Simulation summary

hafnium tantalum vanadium carbide HfTa2V3C6 (#99) | PET-MAD-S 1.6 (machine-learned potential) | lowest optical phonon at the zone centre (negative if imaginary): 60.11 cm⁻¹
intermetallic Mg2Rh (#140) | PBEsol | lowest optical phonon at the zone centre (negative if imaginary): 90.10 cm⁻¹ | resistivity from phonons at 300 K (in the basal plane): 5.190 μΩ cm | resistivity from phonons at 300 K (along c): 10.84 μΩ cm | electron-phonon coupling constant λ: 0.186 | electrons' mean free path at 300 K: 19.65 nm
TiNbSiC (#186) | PET-MAD-S 1.6 (machine-learned potential) | lowest optical phonon at the zone centre (negative if imaginary): 103.8 cm⁻¹
zirconium indium selenide ZrInSe (#129) | r2SCAN | lowest optical phonon at the zone centre (negative if imaginary): 45.51 cm⁻¹
rutile SnO2 (P42/mnm), -3% biaxial strain in the (110) plane | r2SCAN | lowest optical phonon at the zone centre (negative if imaginary): 49.42 cm⁻¹
calcium zirconium hafnium oxide CaZrHf2O7 (#5) | PBEsol | lowest optical phonon at the zone centre (negative if imaginary): 43.77 cm⁻¹
TaV2SiC4 (#156), +2% biaxial strain in the (10-10) plane | PET-OMat-S (machine-learned potential) | lowest optical phonon at the zone centre (negative if imaginary): 60.71 cm⁻¹
intermetallic Ag2Al (#65) | PET-MAD-S 1.6 (machine-learned potential) | lowest optical phonon at the zone centre (negative if imaginary): 69.28 cm⁻¹
intermetallic CoGa (#198) | r2SCAN | lowest optical phonon at the zone centre (negative if imaginary): -333.0 cm⁻¹
intermetallic Ti2PtPd (#65) | PET-MAD-S 1.6 (machine-learned potential) | lowest optical phonon at the zone centre (negative if imaginary): 103.1 cm⁻¹
BeCdSn2SbAs3 (#8), -3.6% biaxial strain in the (001) plane, other dimensions held | r2SCAN | lowest optical phonon at the zone centre (negative if imaginary): 47.24 cm⁻¹
zinc hafnium antimonide ZnHfSb (#129) | HSE06 | lowest optical phonon at the zone centre (negative if imaginary): 82.97 cm⁻¹